DFT results

## Sc3MgC (C2/m, no. 12)
r²SCAN results
formation energy: -0.34 eV per atom

## C12H21BrO3 (P-1, no. 2)
r²SCAN+rVV10 results
formation energy: -0.30 eV per atom

## SrLaAuSi3 (Fmmm, no. 69)
r²SCAN results
formation energy: -0.80 eV per atom

## yellow-phase RbSnI3 (Pnma)
r²SCAN+rVV10 results
formation energy: -1.03 eV per atom